According to DFT (r2SCAN), the (1 1 0) surface plane of CN₃Nb₂Ti₂ in P4mm (10.8-Å-thick slab) has a γ_surf of 1.34 J/m^2.
At the MACE-MPA-0 (machine-learned potential) level, the (11-20) surface plane of Ba₂IP in R-3m (9.4-Å-thick slab) shows a γ_surf of 0.49 J/m^2.
At the DFT (LDA) level, the (0 1 0) surface plane of cesium thallium copper chloride (CsTlCu₂Cl₄) in I222 (4.0-Å-thick slab) (remark: doubtful: it includes the strain energy of another functional's geometry) shows a γ_surf of 0.20 J/m^2.
According to PET-OMAD-S (machine-learned potential), the (1 1 0) surface plane of intermetallic Ba₄CaAg in P4/mmm (5.8-Å-thick slab) has a γ_surf of 0.27 J/m^2.
According to DFT (r2SCAN), the (1 1 0) surface plane of copper antimony disulfide (CuSbS₂) in C2/c (9.8-Å-thick slab) (remark: doubtful: it includes the strain energy of another functional's geometry) has a γ_surf of 0.02 J/m^2.
At the hybrid DFT (HSE06) level, the (001) surface of Sc2W2C3 in C2/m (10.3 Å film) (remark: doubtful: it includes the strain energy of another functional's geometry) shows a γ_surf of 2.42 J/m^2.
According to DFT (r2SCAN), the (0 0 1) surface plane of titanium ruthenium oxide (TiRuO₄) in P2₁/c (4.9-Å-thick slab) has a γ_surf of 1.35 J/m^2.
At the DFT (r2SCAN) level, the (1 1 0) surface plane of indium aluminum arsenide (In₂AlAs₃) in Cmc2₁ (8.2-Å-thick slab) shows a γ_surf of 0.58 J/m^2.
According to DFT-PBEsol, the (1 1 0) surface plane of intermetallic Pd₂Au₂Cu in C2/m (3.5-Å-thick slab) has a γ_surf of 1.68 J/m^2.
At the MACE-MPA-0 (machine-learned potential) level, the (001) surface of TiTa2W8 in C2/m (13.7 Å film) shows a γ_surf of 3.55 J/m^2.
At the r2SCAN+D3(BJ)-ATM level, the (11-20) surface of CsRbZn2P2 in P-3m1 (4.1 Å film) shows a γ_surf of 0.44 J/m^2.
At the r2SCAN+D3(BJ) level, the (11-20) surface plane of titanium vanadium aluminum nitride (Ti₃VAl₂N₂) in P3m1 (7.3-Å-thick slab) shows a γ_surf of 2.79 J/m^2.